Fe2CoPtB2 (Cm) by DFT (PBEsol) -> net magnetization 0.90 μB/atom
GeBiSbTe4, sheet, +3% uniaxial strain along a shortest lattice vector by r2SCAN meta-GGA (remark: doubtful) -> valence band maximum below the vacuum level 4.75 eV